DFT results

compound; case; functional; remark; +3/+2 trap level above the valence band edge of amorphous InGaZnO4 [eV]
N on O's site with added H near the interface of amorphous SiO2 on amorphous InGaZnO4; 1.3 Å into the amorphous InGaZnO4 from interface 1; HSE06 hybrid DFT; "one site in one model; a metastable level; the passivant doesn't stay bonded at the defect; includes a wider rearrangement of the stack; an unsure charge correction; its depth differs with its charge; this method missed its lab check"; 1.19